compound & functional & distance to the nearest Ta atom (at the easiest hop's saddle) [Å] & height above the clean surface's outermost atom (at the easiest hop's saddle) [Å] & Bader charge (at the easiest hop's saddle) [e] & magnitude of its Hirshfeld spin moment (at the easiest hop's saddle) [μB] \\
\hline
a single C adatom on Ta(100) & r2SCAN+rVV10 & 2.02 & 0.41 & -1.60 & 0.00 \\